Compound & Functional & d$_{max}$(C-O) [angstrom] & Shortest C-C distance [angstrom] & Longest C–C bond distance [angstrom] & d$_{min}$(C-F) [angstrom] & d$_{max}$(C-F) [angstrom] \\
\hline
gaseous Si(CH3)3(OC(CF3)(CHC(CF3)(O))) & PBE0-D3(BJ) & 1.30 & 1.350 & 1.55 & 1.320 & 1.34 \\